tetragonal AlGa₂Ir₃ (No. 123), +0.75% (001) biaxial strain
functional: SevenNet-0 (machine-learned potential)
lowest optical phonon at the zone centre (negative if imaginary): 40.53 cm⁻¹

monoclinic CSi₃ (No. 12)
functional: r2SCAN-L
calculated band gap: 0.00 eV

Ir6Cd3Al2Ga (Cmmm)
functional: DFT-HSE06
energy of formation: -0.44 eV per atom

trigonal Ag₂Al₃ (No. 164)
functional: DFT-HSE06
calculated band gap: 0.00 eV

rhombohedral ordered Cd₀.₆Hg₀.₄Se (No. 160)
functional: PET-OMAD-S+D3(BJ) (machine-learned potential)
volume: 27.5 Å³ per atom

orthorhombic CrMo₂Os₆Si₃ (No. 71), constrained to the CrMo₂Fe₆Si₃ lattice
functional: SevenNet-0 (machine-learned potential)
remark: doubtful: it relaxed to a cell whose proportions differ from the given one's by over 8%
lowest optical phonon at the zone centre (negative if imaginary): 76.69 cm⁻¹

orthorhombic Ag₂S₂SiTe (No. 44)
functional: DFT-r2SCAN
hole mass (harmonic mean over directions): 0.344 m_e

monoclinic Ag₂NiO₄Pd (No. 10), +1% (001) biaxial strain
functional: DFT-r2SCAN
lowest optical phonon at the zone centre (negative if imaginary): 31.03 cm⁻¹